r²SCAN run on amorphous Ga-Zn oxide (Ga:Zn = 2:1), Ga atom (bonded to 5 O; to 4 O without the defect; 2.52 Å from the defect) at interstitial H (charge -1; as a hydroxyl; nearest metals Ga at 2.3 Å, Zn at 2.4 Å, Ga at 2.5 Å, Ga at 2.5 Å and Zn at 2.7 Å) (remark: not checked against measurements; a learned potential made the glass; metals trap two of the electrons; includes a lasting rearrangement of the glass; without the cell's charged background, about 0.2 eV higher per unit of positive charge; with the core hole its sign may differ) finished: initial-state gallium 1s core-electron binding energy minus its mean value in the film without defects = -0.20 eV, initial-state ΔBE(Ga 1s) vs. the same atom without the defect = 0.12 eV
r²SCAN run on a-Ga2O3, Ga atom (bonded to 4 O; 3.34 Å from the defect) at an O vacancy holding one H (charge +1; as H on metal; the missing O was bonded to 3 Ga; nearest metals Ga at 1.7 Å, Ga at 2.1 Å, Ga at 2.3 Å, Ga at 3.3 Å and Ga at 3.3 Å) (remark: not checked against measurements; a learned potential made the glass; without the cell's charged background, about 0.2 eV higher per unit of positive charge; with the core hole its sign may differ) finished: initial-state gallium 1s core-electron binding energy minus its mean value in the film without defects = 0.05 eV, initial-state ΔBE(Ga 1s) vs. the same atom without the defect = 0.04 eV
r²SCAN run on In-Ga-Zn oxide (amorphous, 2:3:1 metal atomic ratio), Ga atom (bonded to 4 O; 3.81 Å from the defect) at an O vacancy holding one H (charge -1; as H on metal; the missing O was bonded to 1 In, 2 Ga and 1 Zn; nearest metals In at 1.6 Å, Ga at 2.0 Å, Ga at 2.1 Å, Zn at 2.7 Å and Ga at 3.5 Å) (remark: not checked against measurements; a learned potential made the glass; it may ionize in a larger cell; metals trap two of the electrons, and in HSE06 such forms are almost never as stable as charge +1; without the cell's charged background, about 0.2 eV higher per unit of positive charge; with the core hole its sign may differ) finished: initial-state gallium 1s core-electron binding energy minus its mean value in the film without defects = 0.35 eV, initial-state ΔBE(Ga 1s) vs. the same atom without the defect = -0.20 eV
r²SCAN run on non-crystalline Ga-Zn oxide of metal composition Ga:Zn = 5:1, Ga atom (bonded to 4 O; 2.44 Å from the defect) at interstitial H (charge +1; as a hydroxyl; nearest metals Ga at 2.4 Å, Ga at 2.4 Å, Ga at 2.5 Å, Ga at 2.9 Å and Zn at 3.1 Å) (remark: not checked against measurements; a learned potential made the glass; without the cell's charged background, about 0.2 eV higher per unit of positive charge; with the core hole its sign may differ) finished: initial-state gallium 1s core-electron binding energy minus its mean value in the film without defects = 0.23 eV, initial-state ΔBE(Ga 1s) vs. the same atom without the defect = 0.27 eV
r²SCAN run on non-crystalline In-Ga oxide of metal composition In:Ga = 1:2, Ga atom (bonded to 4 O; 3.18 Å from the defect) at an O vacancy (charge +2; the missing O was bonded to 1 In and 2 Ga; nearest metals Ga at 1.8 Å, In at 2.1 Å, Ga at 2.6 Å, Ga at 3.2 Å and In at 3.3 Å) (remark: not checked against measurements; a learned potential made the glass; includes a lasting rearrangement of the glass; without the cell's charged background, about 0.2 eV higher per unit of positive charge; with the core hole its sign may differ) finished: initial-state gallium 1s core-electron binding energy minus its mean value in the film without defects = -0.18 eV, initial-state ΔBE(Ga 1s) vs. the same atom without the defect = 0.03 eV
r²SCAN run on non-crystalline Ga-Zn oxide of metal composition Ga:Zn = 1:1, Ga atom (bonded to 4 O; 3.81 Å from the defect) at interstitial H (charge +1; as a hydroxyl; nearest metals Ga at 2.4 Å, Zn at 2.7 Å, Ga at 2.8 Å, Zn at 2.8 Å and Ga at 3.4 Å) (remark: not checked against measurements; a learned potential made the glass; without the cell's charged background, about 0.2 eV higher per unit of positive charge; with the core hole its sign may differ) finished: initial-state gallium 1s core-electron binding energy minus its mean value in the film without defects = 0.08 eV, initial-state ΔBE(Ga 1s) vs. the same atom without the defect = 0.01 eV
r²SCAN run on non-crystalline In-Ga oxide of metal composition In:Ga = 1:5, Ga atom (bonded to 4 O; 3.41 Å from the defect) at an O vacancy holding one H (charge +1; as H on metal; the missing O was bonded to 3 Ga; nearest metals Ga at 1.7 Å, Ga at 2.1 Å, Ga at 2.2 Å, Ga at 3.4 Å and Ga at 3.6 Å) (remark: not checked against measurements; a learned potential made the glass; the structure isn't a minimum in HSE06; without the cell's charged background, about 0.2 eV higher per unit of positive charge; with the core hole its sign may differ) finished: initial-state gallium 1s core-electron binding energy minus its mean value in the film without defects = -0.11 eV, initial-state ΔBE(Ga 1s) vs. the same atom without the defect = 0.35 eV
r²SCAN run on In-Ga-Zn oxide (amorphous, 1:4:1 metal atomic ratio), Ga atom (bonded to 4 O; 3.23 Å from the defect) at an O vacancy (charge +2; the missing O was bonded to 1 In and 2 Ga; nearest metals Ga at 2.6 Å, In at 2.6 Å, Ga at 2.8 Å, Ga at 3.0 Å and Ga at 3.2 Å) (remark: not checked against measurements; a learned potential made the glass; without the cell's charged background, about 0.2 eV higher per unit of positive charge; with the core hole its sign may differ) finished: initial-state gallium 1s core-electron binding energy minus its mean value in the film without defects = 0.26 eV, initial-state ΔBE(Ga 1s) vs. the same atom without the defect = 0.20 eV
r²SCAN run on amorphous In-Ga-Zn oxide (In:Ga:Zn = 1:2:1), Ga atom (bonded to 4 O; 3.16 Å from the defect) at an O vacancy (charge +2; the missing O was bonded to 1 In and 2 Ga; nearest metals In at 2.4 Å, Ga at 2.4 Å, Zn at 2.7 Å, Zn at 2.8 Å and Zn at 3.0 Å) (remark: not checked against measurements; a learned potential made the glass; without the cell's charged background, about 0.2 eV higher per unit of positive charge; with the core hole its sign may differ) finished: initial-state gallium 1s core-electron binding energy minus its mean value in the film without defects = -0.10 eV, initial-state ΔBE(Ga 1s) vs. the same atom without the defect = 0.09 eV
r²SCAN run on In-Ga-Zn oxide (amorphous, 3:2:1 metal atomic ratio), Ga atom (bonded to 4 O; 2.86 Å from the defect) at interstitial H (charge -1; as H on metal; nearest metals Ga at 1.7 Å, Ga at 1.9 Å, Ga at 2.8 Å, Ga at 2.9 Å and In at 3.3 Å) (remark: not checked against measurements; a learned potential made the glass; usually not the lowest form at this charge; without the cell's charged background, about 0.2 eV higher per unit of positive charge; with the core hole its sign may differ) finished: initial-state gallium 1s core-electron binding energy minus its mean value in the film without defects = -0.04 eV, initial-state ΔBE(Ga 1s) vs. the same atom without the defect = -0.10 eV
r²SCAN run on non-crystalline In-Ga oxide of metal composition In:Ga = 2:1, Ga atom (bonded to 4 O; 2.76 Å from the defect) at interstitial H (charge -1; as a hydroxyl; nearest metals Ga at 2.4 Å, In at 2.6 Å, Ga at 2.8 Å, In at 3.0 Å and In at 3.1 Å) (remark: not checked against measurements; a learned potential made the glass; metals trap two of the electrons, and in HSE06 such forms are almost never as stable as charge +1; without the cell's charged background, about 0.2 eV higher per unit of positive charge; with the core hole its sign may differ) finished: initial-state gallium 1s core-electron binding energy minus its mean value in the film without defects = -0.24 eV, initial-state ΔBE(Ga 1s) vs. the same atom without the defect = -0.26 eV
r²SCAN run on amorphous In-Ga oxide (In:Ga = 1:1), Ga atom (bonded to 4 O; 3.06 Å from the defect) at interstitial H (charge -1; as a hydroxyl; nearest metals Ga at 2.6 Å, In at 2.7 Å, In at 2.9 Å, In at 2.9 Å and Ga at 2.9 Å) (remark: not checked against measurements; a learned potential made the glass; metals trap two of the electrons, and in HSE06 such forms are almost never as stable as charge +1; without the cell's charged background, about 0.2 eV higher per unit of positive charge; with the core hole its sign may differ) finished: initial-state gallium 1s core-electron binding energy minus its mean value in the film without defects = 0.29 eV, initial-state ΔBE(Ga 1s) vs. the same atom without the defect = 0.16 eV
r²SCAN run on In-Ga-Zn oxide (amorphous, 2:1:1 metal atomic ratio), Ga atom (bonded to 4 O; 3.37 Å from the defect) at an O vacancy holding one H (charge -1; as H on metal; the missing O was bonded to 3 In and 1 Zn; nearest metals Zn at 1.7 Å, In at 1.9 Å, In at 2.0 Å, In at 2.4 Å and Ga at 3.7 Å) (remark: not checked against measurements; a learned potential made the glass; it may ionize in a larger cell; metals trap two of the electrons, and in HSE06 such forms are almost never as stable as charge +1; without the cell's charged background, about 0.2 eV higher per unit of positive charge; with the core hole its sign may differ) finished: initial-state gallium 1s core-electron binding energy minus its mean value in the film without defects = 0.00 eV, initial-state ΔBE(Ga 1s) vs. the same atom without the defect = -0.06 eV
r²SCAN run on reduced-density amorphous InGaZnO4 (ρ = 5.53 g cm⁻³), Ga atom (bonded to 4 O; 3.80 Å from the defect) at interstitial H (charge +1; as a hydroxyl; nearest metals In at 2.7 Å, In at 2.8 Å, In at 3.0 Å, Ga at 3.2 Å and Ga at 3.3 Å) (remark: not checked against measurements; a learned potential made the glass; includes a lasting rearrangement of the glass; without the cell's charged background, about 0.2 eV higher per unit of positive charge; with the core hole its sign may differ) finished: initial-state gallium 1s core-electron binding energy minus its mean value in the film without defects = 0.50 eV, initial-state ΔBE(Ga 1s) vs. the same atom without the defect = 0.42 eV